Simulation summary

| Crystal | Space group | System | lab value | Theory | Remark | Result |
|---|---|---|---|---|---|---|
| cubic potassium copper oxide K3CuO | Pm-3m | - | - | r2SCAN | - | hole mass in the heaviest direction 2.593 mₑ; holes' distance to the next band at their edge 0.00 eV; mean mass of the heavier carrier 2.59 mₑ |
| rhombohedral GeSe | R3m | - | GeSe (Pnma): band gap = 1.08 eV (indirect) | HSE06 | - | theoretical band gap 0.64 eV |
| potassium sodalite (K4Al3Si3O12Cl) | - | - | - | r2SCAN | - | net moment 0.00 μB/atom |
| NaTh2As3 | Immm | - | - | r2SCAN+rVV10 | - | mean electron mass 0.34 m_e |
| hexagonal tungsten molybdenum telluride WMoTe4 | P-6m2 | - | - | r2SCAN with spin-orbit coupling | - | spin splitting at the valence edge in r2SCAN 507 meV; spin splitting at the conduction edge in r2SCAN 71 meV; valley splitting of the valence edge in r2SCAN 507 meV |
| AlGe3Si6 | I-4m2 | - | - | r2SCAN | - | rise of pressure for each kelvin at fixed volume and 300 K by r2SCAN 0.83 MPa/K |
| YFeSi | P4/nmm | - | - | r2SCAN | - | density 5.23 g/cm³; energy above competing phases 55 meV/atom; states at Fermi level 0.69 per eV per atom |
| Na2CaSbH | P4/mmm | - | - | r2SCAN+rVV10 | - | mean mass of the heavier carrier 0.46 mₑ; contrast between the electrons' and the holes' directions 1.6 |
| orthorhombic lithium antimonide Li2Sb | Pmmn | wavelength: 555, thickness: 10 | - | PBEsol, for the best-conducting or the mean polarisation | above a zero of ε1 at 2.67 eV that is too damped to count | energy of the lowest plasmon for the best-conducting or the mean polarisation 12.94 eV |
| AlF3 | P6/mmm | - | - | r2SCAN+rVV10 | - | net moment 0.00 μB/atom |
| monoclinic InHfBr3F2 | Cm | - | - | r2SCAN+rVV10 | - | net moment 0.00 μB/atom |
| rhombohedral lanthanum thorium oxide La2ThO5 | R-3m | - | - | HSE06 | - | theoretical band gap 5.55 eV |
| Tl2Se3Cl2 | C2 | - | - | r2SCAN+rVV10 | - | change of the mean refractive index with pressure 144.21 10⁻³ per GPa; largest stress-optic coefficient 112.09 per TPa; largest acousto-optic figure of merit for longitudinal sound 1109.9 10⁻¹⁵ s³/kg; largest Brillouin figure n⁷p²/ρv 6178 10⁻⁹ m² s/kg |
| Tl4Nb2O7 | P-3m1 | - | - | r2SCAN | - | theoretical band gap 2.80 eV |
| rhombohedral tungsten aluminum boride W2AlB6 | R-3m | - | - | r2SCAN | - | density 9.54 g/cm³; energy above competing phases 62 meV/atom; cohesive energy 6.52 eV/atom; states at Fermi level 0.26 per eV per atom |
| rhombohedral lithium barium niobium oxide LiBa4Nb3O12 | R3m | - | - | r2SCAN | - | net moment 0.00 μB/atom |
| orthorhombic MgTi5As2O16 | Cmmm | - | - | an independent-particle absorption spectrum (r2SCAN, shifted to HSE06's gap) | - | birefringence at 589 nm 0.220; refractive index at 589 nm 2.35; theoretical height of the onset of absorption above the band gap 0.57 eV |
| orthorhombic AgHg2AsO4 | Pbam | - | - | r2SCAN | - | energy of formation -0.83 eV/atom |
| orthorhombic ZnGeAsP | I2_12_12_1 | - | - | r2SCAN with independent particles and r2SCAN's gap, where absorption reaches 1 per μm | - | photon energy at which absorption reaches 1 per μm 1.30 eV |
| TcSb2 | I4/mcm | - | - | r2SCAN | - | energy of formation 0.08 eV/atom |
| orthorhombic beryllium indium fluoride BeIn2F4 | Pnma | - | - | r2SCAN | - | energy above competing phases 21 meV/atom |
| Sr2AlNbO6 | Fm-3m | - | - | r2SCAN+rVV10 | - | mean electron mass 1.14 m_e |
| TiReTc2 | Fm-3m | - | - | linear response in PBEsol, with spin-orbit coupling | - | electron-phonon coupling λ, with spin-orbit coupling 0.83 |
| triclinic palladium zirconium chloride PdZrCl6 | P-1 | - | - | HSE06+D3 | - | theoretical band gap 2.51 eV |